Computed values

Compound; System; Theory; Remark; Initial-state O 1s binding-energy shift (relative to its element's mean in the defect-free film) [eV]; Initial-state O 1s binding-energy shift (relative to the same atom without the defect) [eV]
amorphous In-Ga-O with In:Ga = 1:1; "O atom (bonded to 3 Ga; 2.79 Å from the defect) at an O vacancy holding one H (charge +1; as H on metal; the missing O was bonded to 1 In and 2 Ga; nearest metals Ga at 1.8 Å, In at 2.0 Å, Ga at 2.7 Å, Ga at 3.0 Å and In at 3.2 Å)"; r2SCAN; "not checked against measurements; a learned potential made the glass; without the cell's charged background, about 0.2 eV higher per unit of positive charge; with the core hole its sign may differ"; -0.13; 0.03